Within r2SCAN+rVV10, the etch step (*N)2(*NH)SiF + HF(g) + H2O(g) → (*N)2SiF2···*NH2 + H2O(g) (HF adding across the Si-N back bond (to *NH), with H2O as the proton's relay; biaxially strained by -4%) on β-Si3N4(0001) with 6.0 NH2 and 6.0 NH per nm² (1.38 nm² cell) (remark: other bonds change too) is found to have a product Si-F bond length (new bond) of 1.70 Å and a product N-H bond length (new bond) of 1.04 Å.